Calculations on Nb4VB6 (Cmmm) with GGA-PBEsol yield a volume of 10.3 Å³/atom.
With BEEF-vdW, we obtain for Pt5NiSi6 (C2/m) (using the Co5NiSi6 cell parameters) a density of states within about 0.4 eV of the Fermi level of 0.234 states/eV per atom.
Calculations on SrZnO2 (R-3m) with TASK yield a mean electron mass of 0.66 m_e.
Calculations on MgY2 (I4/mmm) (under biaxial strain of +1.5% in the (100) plane) with r²SCAN yield a density of states within about 0.2 eV of the Fermi level of 1.340 states/eV per atom, a mean Fermi velocity of 2.178 10⁵ m/s, an energy relative to the unstrained cell of 2.717 meV/atom and a mean in-plane stress, positive in tension of 0.917 GPa.
With HSE, we obtain for Sc5GaN6 (C2/m) (under biaxial strain of +1% in the (001) plane) a volume of 11.3 Å³/atom.
Calculations on LuAlH4F2 (I4/mmm) with r²SCAN yield a calculated smallest direct gap of 3.959 eV.
With HSE, we obtain for β-Li3PO4 (uniaxial strain ∥ [100]: -3%) a calculated band gap of 7.91 eV. Measurements on unstrained Li3PO4 (γ, Pnma) find a band gap of 8.0 eV (single crystal).
With PET-OMat-S+D3(BJ) (machine-learned potential), we obtain for Al2TeS4 (C2/m) an energy of formation of -0.81 eV/atom.